Calculated properties

When the 16-formula-unit cell of α-PbO2-phase TiO2 containing 2 Sc and 1 Mo in place of Ti atoms (space group P1, fully optimized lattice, most stable atomic arrangement found) is calculated with r²SCAN+rVV10 (remark: not checked against measurements; the α-PbO2-type cell's phonons weren't tested), the mean distance between scandium and its coordinating neighbours is 2.087 Å, the effective coordination number (ECN) of scandium is 5.9, the mean distance between titanium and its coordinating neighbours is 1.936 Å, the effective coordination number (ECN) of titanium is 5.4, the mean distance between molybdenum and its coordinating neighbours is 1.864 Å and the effective coordination number (ECN) of molybdenum is 5.

When vacancy-compensated Sc-doped Pca2₁ Hf0.75Zr0.25O2, Sc on 6.25% of cation sites and vacancies on 1.56% of O sites (fully relaxed Hf23Zr7Sc2O63 supercell, one special quasi-random structure) is calculated with r²SCAN+rVV10, the average bond length l_av of Sc is 2.136 Å.